| Crystal | System | Method | Remark | Result |
|---|---|---|---|---|
| peroxide defect (q = +2) formed by hole self-trapping in amorphous In-Zn oxide with In:Zn = 1:3 | within a few Å of an O atom contributing to the VBM, initially fourfold coordinated by Zn (1.91, 1.93, 1.97, 2.18 Å) | DD-PBE0 | a learned potential made the glass; not checked against measurements, and a related check on crystals missed; a single hole may be bound too weakly; one site in one model | effective correlation energy U -0.80 eV |
| Si DB with Si_2O backbonding near the HfO₂/Si(001) interface | 0.6 Å deep in Si, interface 2, bottom Si(001)/HfO₂ interface | HISS | one site in one model; the same calculation in HSE06 failed its lab check | effective correlation energy U (charge 0) 0.87 eV |
| near-interface Si vacancy at SiO₂ on Si(001) (model 3) | site with 4 bonded Si neighbours, 2.0 Å into Si from interface 2 | HISS | one site in one model; the defect moves or rebonds away from this site; includes a wider rearrangement of the stack; not converged with the cell's size; the same calculation in HSE06 missed its lab check | effective correlation energy U (charge 0) 3.19 eV; effective correlation energy U (charge -1) 0.05 eV |
| oxygen vacancy near the a-HfO₂/a-InGa₃Zn₂O₈ interface | at a depth of 1.0 Å in amorphous HfO₂ from interface 1, 3-fold coordinated by Hf | HISS | one site in one model; includes a wider rearrangement of the stack; a lower structure may be missing; the same calculation in HSE06 missed its lab check | effective correlation energy U (charge +1) -1.49 eV |
| C on Si's site near the interface of nitrided SiO2 on 4H-SiC(11-20) | 2.3 Å into the 4H-SiC from interface 2, at a site bonded to 3 C + 1 N | DFT-r2SCAN | one site in one model; the same calculation in HSE06 missed its lab check | effective correlation energy U (charge 0) 3.21 eV; effective correlation energy U (charge -1) 0.29 eV |
| N vacancy near the heterointerface of Al₀.₂₅Ga₀.₇₅N grown pseudomorphically on GaN(0001) | 3.5 Å into Al₀.₂₅Ga₀.₇₅N from interface 1, Ga-face GaN (0001) / Al₀.₂₅Ga₀.₇₅N, mixed 1 Al, 3 Ga coordination | DFT-HSE06 | one site in one model; this method missed its lab check | effective correlation energy U (charge +2) -0.22 eV; effective correlation energy U (charge +1) 2.74 eV; effective correlation energy U (charge 0) 0.15 eV |
| intact O₂ molecule in the interstitial space of amorphous In–Ga–Zn oxide (In/Ga/Zn = 2/1/2) | at the edge of a void, settling at charge 0 as a triplet O₂ molecule attached by a 2.45 Å O–Zn bond, the remaining O having zero metal coordination | DFT-r2SCAN | a learned potential made the glass; not checked against measurements, and a related check on crystals missed; one site in one model; includes a lasting rearrangement of the glass | effective correlation energy U 0.22 eV |
| an O vacancy near the interface of amorphous HfO2 on monolayer WSe2 | 4.2 Å into the amorphous HfO2 from interface 2, at a site bonded to 3 Hf | HISS | one site in one model; a nearby site is lower; a lower state of another sort isn't counted; not converged with the cell's size; a lower structure may be missing; the same calculation in HSE06 missed its lab check | effective correlation energy U (charge +1) -0.78 eV |
| an interstitial O2 molecule in amorphous In-Ga-Zn oxide (In:Ga:Zn = 1:4:1) | at a site beside a void where it rests at charge 0 as a triplet O2 molecule, with O bonded to no metal, and O bonded to In at 2.62 Å | HISS | a learned potential made the glass; not checked against measurements, and a related check on crystals missed; one site in one model; includes a lasting rearrangement of the glass | effective correlation energy U 0.74 eV |
| O_i point defect near the SiO₂-on-Si₃N₄ interface | 0.5 Å from interface 1 in a-Si₃N₄, bonded to 2 Si for q = +1 and to 2 Si for q = -2 | DFT-r2SCAN | one site in one model; the defect moves or rebonds away from this site; its depth differs with its charge; the same calculation in HSE06 missed its lab check | effective correlation energy U (charge 0) 0.96 eV; effective correlation energy U (charge -1) 0.56 eV |
| interstitial oxygen in amorphous indium gallium oxide (In:Ga = 1:5) | site relaxing to a peroxide at q = 0, first O: d(O–Ga) = 1.85, 2.34 Å, second O: d(O–Ga) = 1.96 Å, d(O–In) = 2.18 Å | DFT-HSE06 | a learned potential made the glass; not checked against measurements, and a related check on crystals missed; a single hole may be bound too weakly; one site in one model; includes a lasting rearrangement of the glass | effective correlation energy U -0.63 eV |
| nitrogen substituting for oxygen in amorphous gallium zinc oxide with Ga:Zn = 2:1 | 3-fold O site, pre-defect distances 1.84/1.88 Å to Ga and 1.96 Å to Zn | DD-PBE0 | a learned potential made the glass; not checked against measurements, and a related check on crystals missed; a single hole may be bound too weakly; one site in one model | effective correlation energy U -0.11 eV |
| interstitial H atom in the vicinity of the a-HfO₂/a-Al₂O₃ interface | z = 4.5 Å into a-HfO₂ (z = 0 at interface 2), nearest bonded atoms 1 O at q = +1 and 2 Hf at q = -1 | DFT-HSE06 | one site in one model; the H stays a proton, with its electrons on the stack's own atoms; not converged with the cell's size; this method missed its lab check | effective correlation energy U (charge 0) -2.69 eV |
| interstitial H atom in the vicinity of the a-Al₂O₃/a-SiO₂ interface | z = 3.5 Å into a-SiO₂ (z = 0 at interface 2), nearest bonded atoms 1 O at q = +1 and 2 Al at q = -1 | TASK | one site in one model; not converged with the cell's size; its depth differs with its charge; the same calculation in HSE06 missed its lab check | effective correlation energy U (charge 0) -2.56 eV |
| N occupying the oxygen site in a-In₂O₃ | at an O position whose bonds to In were 2.15, 2.17, 2.20 and 2.33 Å long before the defect was created | DFT-r2SCAN | a learned potential made the glass; not checked against measurements, and a related check on crystals missed; a single hole may be bound too weakly; one site in one model | effective correlation energy U 0.41 eV |
| a Ga vacancy near the interface of Al2O3 on GaN(0001) | 6.1 Å into the GaN from interface 1, the Ga face, (0001), of GaN against Al2O3, at a site bonded to 4 N | DFT-r2SCAN | one site in one model; the defect moves or rebonds away from this site; not converged with the cell's size; a broken-symmetry spin state; the same calculation in HSE06 missed its lab check | effective correlation energy U (charge +2) -0.14 eV; effective correlation energy U (charge +1) -0.24 eV |
| one N atom replacing one O atom in amorphous In-Ga-Zn oxide (In:Ga:Zn atomic ratio 10:1:1) | at an O position whose bonds to In were 2.09, 2.15, 2.26 and 2.42 Å long before the defect was created | HISS | a learned potential made the glass; not checked against measurements, and a related check on crystals missed; a single hole may be bound too weakly; one site in one model; includes a lasting rearrangement of the glass | effective correlation energy U -0.35 eV |
| N on O's site in amorphous InGaZnO4 of low density (5.53 g/cm³) | at an O site originally bonded to Zn at 1.82 Å, Ga at 1.90 Å, In at 2.21 Å, In at 2.49 Å | DFT-HSE06 | a learned potential made the glass; not checked against measurements, and a related check on crystals missed; a single hole may be bound too weakly; one site in one model | effective correlation energy U 0.57 eV |
| interstitial O in amorphous Ga2O3 | at a site where it rests at charge 0 as a peroxide ion, with O bonded to Ga at 1.95 Å, Ga at 1.97 Å, and O bonded to Ga at 1.91 Å, Ga at 2.03 Å | HSE06 (relaxed in HSE06) | a learned potential made the glass; not checked against measurements, and a related check on crystals missed; one site in one model | effective correlation energy U -0.53 eV |
| H_i near the interfaces of the Hf₀.₅Zr₀.₅O₂/SiO₂/Si(001) stack | 1.5 Å into the amorphous Hf0.5Zr0.5O2 from interface 3, the second interface of SiO2 with Hf0.5Zr0.5O2, bonded to 1 O at charge +1, bonded to 1 Hf at charge -1 | DFT-HSE06 | one site in one model; this method missed its lab check | effective correlation energy U (charge 0) -2.87 eV |
| intact O₂ molecule in the interstitial space of amorphous In–Ga–Zn oxide (In/Ga/Zn = 1/2/1) | at the edge of a void, settling at charge 0 as a triplet O₂ molecule attached by a 2.37 Å O–Zn bond, the remaining O having zero metal coordination | DD-PBE0 | a learned potential made the glass; not checked against measurements, and a related check on crystals missed; one site in one model; includes a lasting rearrangement of the glass | effective correlation energy U 0.08 eV |
| interstitial O₂ in amorphous In-Ga-O (In:Ga = 1:1) | void-adjacent site whose q = 0 configuration is triplet O₂ with neither O metal-bound | DFT-HSE06 | a learned potential made the glass; not checked against measurements, and a related check on crystals missed; one site in one model; includes a lasting rearrangement of the glass | effective correlation energy U -0.77 eV |
| oxygen interstitial defect in amorphous In-Ga-Zn oxide of metal composition In:Ga:Zn = 3:2:1 | at a site where it rests at charge 0 as a peroxide ion, with O bonded to In at 2.11 Å, In at 2.34 Å, In at 2.56 Å, and O bonded to In at 2.17 Å, In at 2.26 Å, In at 2.31 Å | DD-PBE0 | a learned potential made the glass; not checked against measurements, and a related check on crystals missed; a single hole may be bound too weakly; one site in one model; includes a lasting rearrangement of the glass | effective correlation energy U -0.72 eV |
| interstitial O atom in the vicinity of the a-HfO₂/a-In₃GaZn₂O₈ interface | 5.8 Å into the amorphous In3GaZn2O8 from interface 2, bonded to 1 O at charge +2, bonded to 1 Ga + 2 In + 1 Zn at charge -2 | DFT-r2SCAN | one site in one model; includes a wider rearrangement of the stack; the defect moves or rebonds away from this site; not converged with the cell's size; the same calculation in HSE06 missed its lab check | effective correlation energy U (charge +1) -0.16 eV |